silicon (100)-(2×1) with a single fluorine on each dimer atom, etch step (*Si)2(*SiF)SiF + HF(g) → (*Si)2SiF2 + *SiHF (HF breaking the Si-Si dimer bond), 1.18 nm² cell
functional: rev-vdW-DF2//r2SCAN+rVV10
remark: not checked against measurements
adsorption energy before reaction (negative if bound): -0.24 eV
energy change from the separated reactants to the product: -1.47 eV

Cl-covered Ge(110), reaction P(SiH3)3(g) + Cl* → P(SiH3)2* + SiH3Cl(g) (exchange with a surface group; the two bonds swap partners) at a surface Ge atom, 1.36 nm² cell
functional: ωB97M-V//r2SCAN+rVV10 with a CCSD(T) cluster correction
remark: not checked against measurements; includes the strain of a crowded layer
adsorption energy before reaction (negative if bound): -0.46 eV
net reaction energy including product desorption, from separated reactants to separated products: -0.21 eV
pre-desorption reaction energy, from separated reactants to adsorbed products: 1.58 eV

α-cristobalite SiO2(101) with 4.9 F per nm², etch step (*O)2SiF2 + HF(g) → (*O)SiF3 + *OH (HF breaking the Si-O back bond; once the site has reacted with 1 HF), 1.63 nm² cell
functional: HSE06-D3(BJ)//r2SCAN+rVV10 with a ωB97M-V cluster correction
remark: not checked against measurements
reactant adsorption energy (negative if bound): -0.16 eV
E_rxn (product minus isolated reactants): -0.16 eV

Si(001) surface with a 2×1 surface unit cell and Cl termination, reaction SiH4(g) + Cl* → SiH3* + HCl(g) (exchange with a surface group; the two bonds swap partners) at a surface Ge atom next to Ge, 2.36 nm² cell
functional: r2SCAN+rVV10
remark: not checked against measurements
adsorption energy before reaction (negative if bound): -0.13 eV